{"formula": "In2O7Ti2", "sg": "C2/m", "xc": "HSE06", "E_f [eV/atom]": -2.53}
{"formula": "Ag4AlLa5", "sg": "P4/mmm", "xc": "r2SCAN+SOC", "remark": "doubtful: it includes the strain energy of another functional's geometry", "E_f [eV/atom]": -0.29}
{"formula": "Y5TaNbO12", "sg": "C2", "xc": "r²SCAN", "E_f [eV/atom]": -3.67}
{"formula": "GaMg2", "sg": "P-62m", "xc": "PBEsol", "E_f [eV/atom]": -0.15, "expt.": "GaMg2 (P-62c): formation enthalpy = -27.2 kJ/mol (derived from measured fusion and liquid mixing enthalpies, fusion and mixing calorimetry)"}
{"formula": "TiWO3", "sg": "C2/m", "xc": "r²SCAN", "E_f [eV/atom]": -2.33}
{"formula": "LiLuTe2", "sg": "R-3m", "xc": "r2SCAN+SOC", "remark": "doubtful: it includes the strain energy of another functional's geometry", "E_f [eV/atom]": -1.45}
{"formula": "In2S3", "sg": "I4_1/amd", "xc": "r2SCAN+rVV10", "E_f [eV/atom]": -0.84, "expt.": "formation enthalpy = -355.8 kJ/mol (298 K)"}
{"formula": "ordered Cd0.5Zn0.5Se0.75Te0.25", "sg": "R3m", "xc": "HSE06", "E_f [eV/atom]": -0.74}
{"formula": "S4SnZr", "sg": "P2_1/m", "xc": "MACE-MPA-0+D3(BJ) (machine-learned potential)", "E_f [eV/atom]": -1.07}
{"formula": "GeMg3SiY2", "sg": "P-1", "xc": "SevenNet-l3i5 (machine-learned potential)", "E_f [eV/atom]": -0.47}
{"formula": "As3Ga5NP", "sg": "Cm", "xc": "r²SCAN", "E_f [eV/atom]": -0.38}
{"formula": "Si10Ta2W3", "sg": "C2/m", "xc": "WC", "remark": "doubtful: it includes the strain energy of another functional's geometry", "E_f [eV/atom]": -0.43}